First-principles data

Ba2SnGeO6 in P21 by DFT-HSE06 => formation energy per atom -2.23 eV/atom